Computed values

With r2SCAN meta-GGA, we obtain for VPt₅Ge (space group P4/mmm, no. 123) a states at the Fermi level of 0.28 per eV per atom.

Calculations on Rb₃KAu₂H₆ (space group P3̄m1, no. 164) with r2SCAN meta-GGA yield an energy of formation of -0.3 eV/atom.

Calculations on Fe₄Pd₃Pt (space group Pmma, no. 51) with r2SCAN meta-GGA yield a net moment of 1.7 μB/atom.

Calculations on CrCoNiGa (space group F4̄3m, no. 216) with r2SCAN meta-GGA yield a wavelength (dip in reflectance) of 410 nm and a reflectance (dip in reflectance) of 42 %.

With r2SCAN+rVV10, we obtain for KNaGa2Br8 (space group R-3) a field gradient Vzz (K) of -0.29 ×10²¹ V/m², a field gradient's asymmetry (K) of 0.00, a quadrupole coupling size (K) of 0.424 MHz, a highest NQR line (K) of 0.212 MHz, a field gradient Vzz (Na) of -0.086 ×10²¹ V/m² and a field gradient's asymmetry (Na) of 0.00.

With r2SCAN meta-GGA, we obtain for Y2Pt6P (space group R-3m) a field gradient Vzz (Y) of 2.36 ×10²¹ V/m², a field gradient's asymmetry (Y) of 0.00, a field gradient Vzz (P) of -1.64 ×10²¹ V/m² and a field gradient's asymmetry (P) of 0.00.

Calculations on Ba₆RhSe₂Br₃ (space group C2/m, no. 12) with r2SCAN+rVV10 yield a site moments (Rh) of -0.08 μB.

Calculations on BaMgGeS₄ (space group P2₁/m, no. 11) with r2SCAN+rVV10 shifted to the HSE06 gap yield an onset of direct absorption at 1 per μm of 3.25 eV, a theoretical onset above band gap of 0.38 eV, an onset of direct absorption at 10 per μm of 4.36 eV, a direct absorption at 589 nm of 0.00 per μm and an efficiency of an ideal solar cell 0.5 μm thick by direct absorption of 2.0 %.